First-principles data

When zinc metal (Zn) (space group C2/m, #12) is calculated with HISS, the near-Fermi-level density of states (DOS, window half-width ≈ 0.2 eV) is 0.142 states/eV per atom and the ΔE vs. HCP is 15.95 meV atom⁻¹.
We ran GGA-PBEsol on Zr2PtPd (space group Amm2) and found that its near-Fermi-level density of states (DOS, window half-width ≈ 0.2 eV) is 0.548 states/eV per atom, its mean carrier speed at the Fermi energy is 3.498 10⁵ m/s, its arithmetic mean of the Voigt and Reuss shear moduli is 47.90 GPa, its VRH-averaged elastic modulus E is 131.1 GPa, its orientationally averaged unscreened plasma frequency is 3.565 eV and its bulk resistivity × MFP, directional mean is 18.04 10⁻¹⁶ Ω m².
When dititanium nitride (Ti₂N) (space group P-3m1, #164) is calculated with LDA, the near-Fermi-level density of states (DOS, window half-width ≈ 0.2 eV) is 1.050 states/eV per atom and the mean carrier speed at the Fermi energy is 2.178 10⁵ m/s.
We ran r²SCAN on Ni1 Ru1 Sc2 (space group P4/mmm, #123) (20 GPa) (remark: doubtful) and found that its near-Fermi-level density of states (DOS, window half-width ≈ 0.2 eV) is 0.366 states/eV per atom and its mean carrier speed at the Fermi energy is 4.401 10⁵ m/s.
When Ni2AgCuIn2 (space group P3m1) (-1% biaxial strain in the (11-20) plane) is calculated with HSEsol, the near-Fermi-level density of states (DOS, window half-width ≈ 0.2 eV) is 0.323 states/eV per atom, the energy difference ΔE with respect to the unstrained lattice is 1.850 meV atom⁻¹ and the half-trace of the in-plane stress tensor (compression negative) is -2.045 GPa.
We ran LDA on Mo2 Nb1 Se2 Te4 (space group P3m1, #156) (-3% equibiaxial strain in (0001)) and found that its near-Fermi-level density of states (DOS, window half-width ≈ 0.2 eV) is 0.437 states/eV per atom.
When Ge2 Pd6 Si1 (space group P-6, #174) is calculated with r²SCAN, the near-Fermi-level density of states (DOS, window half-width ≈ 0.2 eV) is 0.203 states/eV per atom.
We ran LDA (VWN)+SOC on ordered W₀.₅Mo₀.₅Ru (space group I4/mmm, #139) and found that its near-Fermi-level density of states (DOS, window half-width ≈ 0.2 eV) is 1.040 states/eV per atom and its mean carrier speed at the Fermi energy is 5.428 10⁵ m/s.